D022 TaAl3 by DFT (r2SCAN) => bulk elastic modulus 143 GPa